- Be2Si2C3 [P42/nmc]: DFT-HSE06 theoretical least direct gap 1.75 eV